First-principles data

An O atom (bonded to 2 Ga and 2 Zn; 3.41 Å from the defect) at an O vacancy holding one H (charge +1; as H on metal; the missing O was bonded to 2 Ga and 1 Zn; nearest metals Zn at 2.2 Å, Ga at 2.2 Å, Ga at 2.4 Å, Zn at 2.8 Å and Ga at 3.2 Å) in amorphous-phase InGaZnO<sub>4</sub> was studied in DFT (r2SCAN) (remark: such values missed their lab check; a learned potential made the glass), where its ¹⁷O quadrupole coupling constant (C_Q) equals 3.09 MHz and its electric field gradient asymmetry parameter equals 0.30.